## monoclinic NiGdO₂ in C2/m
r²SCAN+U results
electron effective mass m*: 3.50 m_e

## orthorhombic AlCuBa in Pnma
r2SCAN meta-GGA results
number of electrons in occupied 5p states per Ba atom: 6.0
centre of gravity of the occupied Ba 5p states with respect to the Fermi energy: -13.98 eV
number of electrons in occupied 3d states per Cu atom: 9.8
centre of gravity of the occupied Cu 3d states with respect to the Fermi energy: -3.15 eV
number of electrons in occupied 3p states per Al atom: 2.8
centre of gravity of the occupied Al 3p states with respect to the Fermi energy: -2.18 eV

## tetragonal Mo₂Ta in I4/mmm
r2SCAN meta-GGA results
rigidity modulus: 116 GPa
Young's modulus E: 302 GPa
Poisson's coefficient ν: 0.30
ρ: 12.6 g/cc
bulk modulus: 253 GPa
universal anisotropy: 0.17

## rhombohedral FeV₃Ta₂ in R3̄m
r2SCAN meta-GGA results
DOS at EF: 0.79 per eV per atom